Computed values

- B1 Cr1 Zr1 (P4/nmm), neutral Zr vacancy (V(Zr)), 24 atoms per supercell, pure elements as reference: r2SCAN defect formation energy 4.71 eV
- Li2 Mn1 Se4 Zr1 (P2/m), neutral Zr vacancy (V(Zr)), 32 atoms per supercell, pure elements as reference: LDA (remark: not the ground state; doubtful: it includes the strain energy of another functional's geometry) defect formation energy 4.57 eV
- Hf1 N6 Nb1 Zr4 (P3m1), neutral Zr vacancy (V(Zr)) (site 2 of 4), 36 atoms per supercell, pure elements as reference: PBEsol defect formation energy 3.32 eV
- spinel CdIn2Se4 (Fd-3m), neutral Cd vacancy, 28-atom cell, from the pure elements: LDA (remark: doubtful: it includes the strain energy of another functional's geometry) defect formation energy 2.99 eV
- C2 Cu1 Zr4 (Cmcm), neutral Cu antisite on the Zr site (Cu(Zr)) (next to 3 C), 28 atoms per supercell, pure elements as reference: PET-OMat-S (machine-learned potential) defect formation energy 2.60 eV
- Ir2 La5 Sn1 (Fmmm), neutral Sn self-interstitial (Sn(i)), 32 atoms per supercell, pure elements as reference: PBEsol defect formation energy 0.07 eV
- As2 Ca1 Ga2 O7 (R32), neutral O self-interstitial (O(i)), 36 atoms per supercell, pure elements as reference: r²SCAN+D4 defect formation energy -1.24 eV
- Sb4 Y2 Zn1 (P-4m2), neutral Zn antisite on the Sb site (Zn(Sb)) (site 2 of 3), 28 atoms per supercell, pure elements as reference: PBEsol (remark: doubtful) defect formation energy 0.66 eV
- TiAl7 (Fm-3m), neutral Al vacancy (next to 12 Al), 32-atom cell, Al-rich: HSE06 (remark: doubtful: it includes the strain energy of another functional's geometry) defect formation energy -0.13 eV
- Ac1 Bi1 Na2 Se4 (P2/m), neutral Na vacancy (V(Na)) (site 2 of 2), 32 atoms per supercell, pure elements as reference: r²SCAN+SOC (remark: doubtful: it includes the strain energy of another functional's geometry) defect formation energy 3.03 eV
- Pd6Sb2P (P31m), neutral Pd vacancy (11-fold site), 27-atom cell, from the pure elements: OFR2 (remark: doubtful: it includes the strain energy of another functional's geometry) defect formation energy 0.39 eV
- Y3CuAl3Ge2 (P31m), neutral Y vacancy, 27-atom cell, from the pure elements: PET-OMAD-S (machine-learned potential) defect formation energy 2.96 eV
- Ca1 Ge1 Ir2 Ti1 (I-4m2), neutral Ti vacancy (V(Ti)), 25 atoms per supercell, pure elements as reference: r²SCAN+SOC (remark: doubtful: it includes the strain energy of another functional's geometry) defect formation energy 2.87 eV
- cadmium pyrophosphate (Cd2P2O7) (P-1), neutral O vacancy (V(O)) (site 5 of 7), 44 atoms per supercell, pure elements as reference: HSE06 (remark: doubtful: it includes the strain energy of another functional's geometry) defect formation energy 4.38 eV
- Ag1 Cu1 O2 (P6_3/mmc), neutral Ag vacancy (V(Ag)), 32 atoms per supercell, pure elements as reference: HSE06 (remark: doubtful: it includes the strain energy of another functional's geometry) defect formation energy 1.70 eV
- Rb2CuF5 (P4/mmm), neutral Rb vacancy, 32-atom cell, from the pure elements: vdW-DF-cx (remark: doubtful: it includes the strain energy of another functional's geometry) defect formation energy 6.67 eV
- Ag1 Ga1 Se3 Zn1 (Cm), neutral Se antisite on the Ag site (Se(Ag)), 36 atoms per supercell, pure elements as reference: PBEsol defect formation energy 1.60 eV
- Au8 Cu1 Ge2 (C2/m), neutral Cu antisite on the Ge site (Cu(Ge)), 33 atoms per supercell, pure elements as reference: HSE06 (remark: doubtful: it includes the strain energy of another functional's geometry) defect formation energy -0.47 eV
- rock-salt lead polonide, neutral Pb antisite on the Po site (Pb(Po)), 32-atom supercell, Po-rich conditions: PBEsol (remark: doubtful) defect formation energy 1.87 eV
- As1 P3 (R3), neutral P vacancy (V(P)), 36-atom supercell, As-rich conditions: SCAN+rVV10 (remark: doubtful: it includes the strain energy of another functional's geometry) defect formation energy 2.16 eV
- Mg1 O2 Zn1 (C222), neutral O vacancy (V(O)) (site 1 of 2), 24 atoms per supercell, pure elements as reference: PBEsol defect formation energy 4.76 eV
- La3 P2 Rh9 (P-3m1), neutral La vacancy (V(La)) (site 2 of 2), 28 atoms per supercell, pure elements as reference: HSE06 (remark: doubtful: it includes the strain energy of another functional's geometry) defect formation energy 6.78 eV
- Mg2 Pb1 S4 Sn1 (P2/m), neutral Mg vacancy (V(Mg)) (site 2 of 2), 32 atoms per supercell, pure elements as reference: SevenNet-l3i5+D3(BJ) (machine-learned potential) defect formation energy 3.00 eV
- CsPbF3 (R3c), neutral F vacancy, 30-atom cell, from the pure elements: HSE06 (remark: doubtful: it includes the strain energy of another functional's geometry) defect formation energy 5.09 eV